Calculated properties

amorphous InGaZnO4 (cooled at 3 K/ps), O atom (bonded to 2 In and 1 Zn; to 2 In, 1 Ga and 1 Zn without the defect; 2.95 Å from the defect) at an O vacancy holding one H (charge -1; as H on metal; the missing O was bonded to 2 In, 1 Ga and 1 Zn; nearest metals In at 1.3 Å, In at 2.1 Å, Ga at 2.3 Å, Zn at 2.7 Å and Ga at 3.4 Å) by r²SCAN (remark: such values missed their lab check; a learned potential made the glass; metals trap two of the electrons, and in HSE06 such forms are almost never as stable as charge +1) => C_Q (e²qQ/h) of ¹⁷O -2.90 MHz, η (EFG) 0.67